Calculated properties

At the HSE06 on r2SCAN+rVV10 geometries level, zinc blende Al$_{0.67}$Sc$_{0.33}$N doped with 50% Ga on the cation sites (fully relaxed Ga$_{24}$Sc$_{16}$Al$_8$N$_{48}$ supercell, one special quasi-random structure) (remark: not checked against measurements) shows an energy difference from the wurtzite phase, E − E$_{wurtzite}$ of 72.8 meV per formula unit.
At the r2SCAN meta-GGA level, GaN with dual cation substitution by Mg (25%) and Zr (25%) in the layered-hexagonal (h-BN-type) phase, layers held planar (fully relaxed Ga$_{24}$Mg$_{12}$Zr$_{12}$N$_{48}$ supercell, one special quasi-random structure) (remark: not checked against measurements) shows an energy difference from the wurtzite phase, E − E$_{wurtzite}$ of 129.3 meV per formula unit.
At the r2SCAN meta-GGA level, lutetium-doped Ga$_{0.75}$Sc$_{0.25}$N, hexagonal BN-like polymorph with planarity enforced, 12.5% cation-site doping (fully relaxed Ga$_{30}$Sc$_{12}$Lu$_6$N$_{48}$ supercell, one special quasi-random structure) (remark: not checked against measurements) shows an energy difference from the wurtzite phase, E − E$_{wurtzite}$ of 190.7 meV per formula unit.
At the r2SCAN+rVV10 level, B1-phase GaN with Sc occupying 33.3% of cation sites (fully relaxed Ga$_{32}$Sc$_{16}$N$_{48}$ supercell, one special quasi-random structure) (remark: this method missed its lab check) shows an energy difference from the wurtzite phase, E − E$_{wurtzite}$ of 352.8 meV per formula unit.
At the DFT (PBEsol) level, B1-phase Ga$_{0.75}$Sc$_{0.25}$N with In occupying 2.08% of cation sites (fully relaxed Ga$_{35}$Sc$_{12}$InN$_{48}$ supercell, one special quasi-random structure) (remark: the same calculation in r2SCAN+rVV10 missed its lab check) shows an energy difference from the wurtzite phase, E − E$_{wurtzite}$ of 444.5 meV per formula unit.
At the DFT-LDA level, nitrogen-deficient layered hexagonal Al$_{0.75}$Sc$_{0.25}$N (no buckling allowed) with Zn at a cation fraction of 6.25% compensated by vacancies at 2.08% of the nitrogen positions (fully relaxed Al$_{33}$Sc$_{12}$Zn$_3$N$_{47}$ supercell, one special quasi-random structure) (remark: not checked against measurements) shows an energy difference from the wurtzite phase, E − E$_{wurtzite}$ of 64.2 meV per formula unit.
According to HSE06 on r2SCAN+rVV10 geometries, Sc-alloyed layered hexagonal AlN (buckling fixed at zero) with an overall Sc cation fraction of 41.7% and doped and undoped layers alternating along the c axis (Al$_{28}$Sc$_{20}$N$_{48}$ cell at its equilibrium lattice parameters) (remark: not checked against measurements) has an energy difference from the wurtzite phase, E − E$_{wurtzite}$ of 71.8 meV per formula unit.
According to DFT-LDA, zinc blende Al0.67Sc0.33N with Lu on 12.5% of the cation sites (stress-free, one quasi-random Al26Sc16Lu6N48 cell) (remark: not checked against measurements) has an energy difference from the wurtzite phase, E − E$_{wurtzite}$ of 147.5 meV per formula unit.
According to r2SCAN meta-GGA, zinc blende GaN doped with 50% In on the cation sites (fully relaxed Ga$_{24}$In$_{24}$N$_{48}$ supercell, one special quasi-random structure) (remark: not checked against measurements) has an energy difference from the wurtzite phase, E − E$_{wurtzite}$ of 14.8 meV per formula unit.
At the r2SCAN meta-GGA level, zinc blende Al$_{0.75}$Sc$_{0.25}$N doped with 8.33% Y on the cation sites (fully relaxed Al$_{32}$Sc$_{12}$Y$_4$N$_{48}$ supercell, one special quasi-random structure) (remark: not checked against measurements) shows an energy difference from the wurtzite phase, E − E$_{wurtzite}$ of 118.1 meV per formula unit.
According to HSE06 on r2SCAN+rVV10 geometries, zinc blende Al0.75Sc0.25N with Ga on 8.33% of the cation sites (stress-free, one quasi-random Al32Sc12Ga4N48 cell) (remark: not checked against measurements) has an energy difference from the wurtzite phase, E − E$_{wurtzite}$ of 98.0 meV per formula unit.
At the DFT-LDA level, layered hexagonal (held flat) Al0.75Sc0.25N with Si on 12.5% of the cation sites and compensating vacancies on 4.17% of the cation sites (stress-free, one quasi-random Al28Sc12Si6N48 cell) (remark: not checked against measurements) shows an energy difference from the wurtzite phase, E − E$_{wurtzite}$ of 118.4 meV per formula unit.
At the DFT-LDA level, Al$_{0.75}$Sc$_{0.25}$N:Hf with compensating cation vacancies, layered hexagonal with the layers fixed flat, cation-site fractions 6.25% Hf and 2.08% vacant (fully relaxed Al$_{32}$Sc$_{12}$Hf$_3$N$_{48}$ supercell, one special quasi-random structure) (remark: not checked against measurements) shows an energy difference from the wurtzite phase, E − E$_{wurtzite}$ of 41.4 meV per formula unit.
According to r2SCAN meta-GGA, layered hexagonal (held flat) AlN with In on 50% of the cation sites (stress-free, one quasi-random Al24In24N48 cell) (remark: not checked against measurements) has an energy difference from the wurtzite phase, E − E$_{wurtzite}$ of 344.9 meV per formula unit.
According to r2SCAN+rVV10, AlN with dual cation substitution by Sr (4.17%) and Sn (4.17%) in the layered-hexagonal (h-BN-type) phase, layers held planar (fully relaxed Al$_{44}$Sr$_2$Sn$_2$N$_{48}$ supercell, one special quasi-random structure) (remark: not checked against measurements) has an energy difference from the wurtzite phase, E − E$_{wurtzite}$ of 268.4 meV per formula unit.
At the r2SCAN+rVV10 level, B1-phase ZnO with Ca occupying 50% of cation sites (fully relaxed Zn$_{24}$Ca$_{24}$O$_{48}$ supercell, one special quasi-random structure) (remark: this method missed its lab check) shows an energy difference from the wurtzite phase, E − E$_{wurtzite}$ of -65.6 meV per formula unit.